DFT results

1. MgTe [R-3m], temperature: 900, bands: hse06, carriers: electrons, doping: 19: strained cells' levels (r2SCAN, without spin-orbit coupling) electrons' deformation potential 1.5 eV